{"compound": "stannite CdCu2SiTe4", "system": "+1.5% biaxial strain in the (001) plane", "method": "PET-OMAD-S (machine-learned potential)", "lowest optical phonon at the zone centre (negative if imaginary) [cm⁻¹]": 41.87}
{"compound": "tetragonal BeMgSi2P4", "space_group": "I-4, no. 82", "method": "GLLB-SC", "mean electron mass [m_e]": 0.39}
{"compound": "tetragonal SnMnSr2O6", "space_group": "I4/m, no. 87", "system": "-2.4% biaxial strain in the (001) plane", "method": "DFT-HSE06", "lowest optical phonon at the zone centre (negative if imaginary) [cm⁻¹]": 114.5}
{"compound": "CaZnBr2", "space_group": "R-3m", "method": "DFT-PBEsol", "remark": "without LO-TO splitting", "top optical phonon [cm-1]": 235}
{"compound": "WNiB", "space_group": "Cmcm", "method": "PET-OMat-S (machine-learned potential)", "remark": "without LO-TO splitting", "top optical phonon [cm-1]": 741}
{"compound": "tetragonal MgSrSb", "space_group": "I4/mmm, no. 139", "method": "PET-OMat-S (machine-learned potential)", "energy of formation [eV/atom]": -0.72}
{"compound": "ZrIrPdAl", "space_group": "F-43m", "method": "DFT-HSE06", "remark": "doubtful: it includes the strain energy of another functional's geometry", "energy of formation [eV/atom]": -1.01}
{"compound": "hexagonal Pd5Ru", "space_group": "P-62m, no. 189", "system": "+3% uniaxial strain along [11-20]", "method": "DFT-PBEsol", "density of states within about 0.2 eV of the Fermi level [states/eV per atom]": 1.888, "energy relative to the unstrained cell [meV/atom]": 7.796, "uniaxial stress, positive in tension [GPa]": 5.603}
{"compound": "cubic InSc3N4", "space_group": "Pm-3m, no. 221", "system": "-1% uniaxial strain along [111]", "method": "DFT-PBEsol", "computed smallest direct gap [eV]": 0.580}
{"compound": "Ba2CaGeTe4", "space_group": "P2/m", "method": "DFT-PBEsol", "remark": "without LO-TO splitting", "top optical phonon [cm-1]": 183}
{"compound": "hexagonal Cu3Ru", "space_group": "P-6m2, no. 187", "method": "DFT-PBEsol", "phonon-limited resistivity at 300 K [μΩ cm]": 16.7}
{"compound": "rhombohedral NiRh3Mg4", "space_group": "R-3m, no. 166", "method": "optB88-vdW", "energy of formation [eV/atom]": -0.46}
{"compound": "cubic PtCa4", "space_group": "Pm-3m, no. 221", "system": "on the lattice of Ca4Ni", "method": "DFT-HSE06", "remark": "without LO-TO splitting", "top optical phonon [cm-1]": 227}
{"compound": "SrCd2N2", "space_group": "P-3m1", "method": "r2SCAN+rVV10", "volume [Å³/atom]": 16.3}
{"compound": "tetragonal AgNa3K4O4", "space_group": "I-42m, no. 121", "method": "DFT-PBEsol", "static permittivity": 18.5}
{"compound": "MgZn4Se5", "space_group": "I-4m2", "system": "-4.5% biaxial strain in the (001) plane, other dimensions held", "method": "DFT-PBEsol", "static permittivity": 8.8}
{"compound": "HfNi6Ge", "space_group": "P-6m2", "method": "HSE12", "computed band gap [eV]": 0.00}
{"compound": "Ba2MgCdZn2Se6", "space_group": "C2/m", "system": "+1.6% biaxial strain in the (010) plane, other dimensions held", "method": "DD-RSH-CAM", "computed band gap [eV]": 3.24}
{"compound": "FeCo3Ga4", "space_group": "P4/mmm", "method": "DFT-PBEsol", "energy of formation [eV/atom]": -0.29}
{"compound": "tetragonal Cu2NbTi", "space_group": "P4/mmm, no. 123", "system": "on the lattice of TiNbZn2", "method": "DFT-r2SCAN", "density of states within about 0.2 eV of the Fermi level [states/eV per atom]": 1.095, "mean Fermi velocity [10⁵ m/s]": 3.689, "Drude plasma energy (mean over directions) [eV]": 5.836, "Drude plasma energy (in the basal plane) [eV]": 6.189, "Drude plasma energy (along c) [eV]": 5.056, "resistivity times mean free path, ρλ (mean over directions) [10⁻¹⁶ Ω m²]": 6.486}
{"compound": "DyY2Si6", "space_group": "R-3m", "method": "PET-OMat-S (machine-learned potential)", "bulk modulus [GPa]": 81}
{"compound": "rhombohedral SnPbTe2", "space_group": "R-3m, no. 166", "method": "DFT-PBEsol", "energy of formation [eV/atom]": -0.33}
{"compound": "tetragonal PbCd2S2Te", "space_group": "I-4m2, no. 119", "system": "on the lattice of Cd2HgS2Te", "method": "DFT-r2SCAN", "lowest optical phonon at the zone centre (negative if imaginary) [cm⁻¹]": -39.64}
{"compound": "tetragonal AuAgRh2Hf8", "space_group": "I4/mmm, no. 139", "system": "-3% biaxial strain in the (110) plane, other dimensions held", "method": "DFT-PBEsol", "density of states within about 0.4 eV of the Fermi level [states/eV per atom]": 0.574, "energy relative to the unstrained cell [meV/atom]": 37.30, "mean in-plane stress, positive in tension [GPa]": -11.11}